HfTi4N [C2/c]
functional: DFT (r2SCAN)
bulk modulus B_0: 141 GPa

NaYP2S6 [P21], no spin
functional: r2SCAN+rVV10
E_form: -1.10 eV/atom

RbBiO3 [Pnma]
functional: DFT (r2SCAN)
theoretical band gap: 1.04 eV

TaSbO5 [Cc]
functional: r2SCAN+rVV10
net magnetization: 0.00 μB per atom